First-principles data

formula  space group  case  theory  remark  single-Zn insertion potential [V]  excess volume of the cell with one added Zn atom over the pristine cell [Å^3]
Hg2CdTe2S  Cmc2_1, #36  Zn(i) defect  r2SCAN+rVV10  with one Hg atom pushed out of its site  -0.19  7.5